DFT results

| Compound | Symmetry | Case | Theory | Remark | Fermi contact term of the ¹¹⁹Sn hyperfine interaction [MHz] | ¹¹⁹Sn dipolar hyperfine coupling T (A∥ = a_iso + 2T) [MHz] |
|---|---|---|---|---|---|---|
| rutile SnO2 | P42/mnm | Tc on Sn's site, charge 0, spin 3/2, about D2h symmetry, nucleus: Sn with 6 O at 2.06 to 2.07 Å, 3.19 Å from the atom with the most spin, mean of 2 alike | r2SCAN on HSE06 geometries | the isotropic part lacks core polarization | -221 | -3.90 |